r²SCAN gives Ca3Sc2S5 (R-3m) a 555 nm reflectivity contrast between light polarizations of 37 points.

G0W0 from HSE06 with spin-orbit coupling predicts that LiBa₂AlSi₂ (Ibam) has an E_inv (G0W0, negative for inverted bands) of -0.24 eV and a G₀W₀ margin of the topological class of 0.24 eV.

r2SCAN+rVV10 gives RhAsSe (Pmn2₁) an elastic shear modulus of 80 GPa and a Young's modulus of 202 GPa.

r²SCAN gives the Sc₂AsTe(101̄4) surface (R3̄m) a vacuum work function of 3.6 eV.

r²SCAN gives the Co₃PtSi₄(011̄2) surface (R3) (without spin polarization) a surface energy of 1.3 J m⁻².

r²SCAN gives the ZnB₂O₄(211) surface (I4̄) a surface energy of 1.2 J m⁻².

the Bethe-Salpeter equation (on r2SCAN's bands, from G0W0's gap) predicts that RbZnBrCl₂ (Pnma) (gap: G0W0) has a computed first bright exciton energy (based on the G0W0 gap) of 5.15 eV.

r²SCAN gives Sc₄Si₇ (P6̄m2) a volume of 17 Å³ per atom.